Simulation summary

BaAuGa (P63/mmc), (0001) surface by r²SCAN → electron work function 1.8 eV
Pd13Te3 (Fd-3m) by r²SCAN → ρ_calc 11.22 g/cm³, energy above the lowest-energy combination of other phases 9 meV/atom, atomization energy per atom 3.97 eV/atom, DOS(E_F) 0.54 per eV per atom